Calculated properties

Nb at the coincidence interface of Mo(110) with O-terminated α-quartz SiO2(0001), one solute atom per 1.19 nm², matched at 17:6 surface cells, rotated by 4.7°, SiO2 strained by -0.9% and -4.3% by DFT-PBEsol (remark: the same calculation in r2SCAN missed its lab check; an idealized interface, with no sites tried inside the SiO2; the partner has distorted; the conductor would break within itself first; the fracture surfaces are metastable; the bare oxygen-rich face may have a lower form) -> Rice-Wang change in the work of separation per solute atom (negative if embrittling) (solute on the Mo fracture surface) 0.49 eV
gaseous NbF5(AsH3), name: (arsine)pentafluoroniobium by ωB97M-V//ωB97X-D3(BJ) -> As 4p share of the orbital emptied by vertical ionization 57 %, F 2p share of the orbital emptied by vertical ionization 16 %, H 1s share of the orbital emptied by vertical ionization 10 %, As 4s share of the orbital emptied by vertical ionization 9 %, root-mean-square radius of the orbital emptied by vertical ionization 1.8 Å
hydroxylated monoclinic HfO2(-111) surface (2.3 terminal OH/nm², 2.3 bridging OH/nm²), C atom (bonded to 2 F and C, and to O of the surface) of intact adsorbed hexafluorobutadiene, coverage 0.76 per nm² by r2SCAN ΔSCF on r2SCAN+rVV10 geometries (remark: not checked against measurements; a bond of the surface opens) -> core-level C 1s binding-energy shift (relative to C bonded to 2 F and C in gaseous C4F6) -0.62 eV, initial-state part of the C 1s shift (relative to C bonded to 2 F and C in gaseous C4F6) 0.32 eV, final-state (screening) part of the C 1s shift (relative to C bonded to 2 F and C in gaseous C4F6) -0.94 eV
fluorine-terminated bixbyite-type In2O3(111) with a F surface density of 3.4 nm⁻², ligand transfer F* + HI → I* + HF, which hands I to a top In atom (originally bonded to 3 O and 3 F), 1.78 nm² cell by r2SCAN+rVV10 -> zero-point correction to the activation barrier (from the adsorbed state) -0.04 eV, zero-point correction to the transition-state energy (relative to the separated reactants) 0.00 eV, zero-point correction to the adsorption energy before reaction 0.04 eV, zero-point correction to the reaction energy (from the separated reactants to the separated products) 0.07 eV
gaseous Ta(NH2)3, name: triamidotantalum by binary-encounter-Bethe (BEB) theory on Hartree-Fock orbitals with an ωB97M-V threshold (remark: not checked against measurements; Hartree-Fock's electronic state may differ from DFT's) -> peak total electron-impact ionization cross section 13.9 Å², electron energy at the peak of the ionization cross section 68 eV
surface reaction cyclo[CCHCH2CH2CHCH](ads) → cyclo[CCHCH2CHCHCH](ads) + H(ads) on Co(0001) by RPBE//rev-vdW-DF2 (remark: not checked against measurements) -> reaction energy (each species adsorbed separately) -0.10 eV
amorphous In-Ga mixed oxide with a molar In-to-Ga ratio of 2:1, In atom (bonded to 5 O; 3.31 Å from the defect) at an O vacancy (charge +2; the missing O was bonded to 3 In and 1 Ga; nearest metals Ga at 2.1 Å, In at 2.4 Å, In at 2.6 Å, Ga at 3.2 Å and In at 3.3 Å) by DFT-r2SCAN (remark: not checked against measurements; a learned potential made the glass; without the cell's charged background, about 0.2 eV higher per unit of positive charge; with the core hole its sign may differ) -> initial-state In 1s binding-energy shift (relative to its element's mean in the defect-free film) 0.52 eV, initial-state In 1s binding-energy shift (relative to the same atom without the defect) 0.18 eV
alpha-Si3N4, substitutional Be on the Si site (BeSi), on the 6c site with 4 N neighbours at a mean 1.73 Å by r2SCAN with HSE06 band edges -> zero phonon line (electron capture at charge -1) 4.27 eV, relaxation energy (electron capture at charge -1) 0.65 eV, mean phonon energy (electron capture at charge -1) 99 meV, lower bound on the Huang Rhys factor (electron capture at charge -1) 6.5, classical barrier to nonradiative capture (electron capture at charge -1) 5.06 eV, emission width at 300 K (electron capture at charge -1) 0.61 eV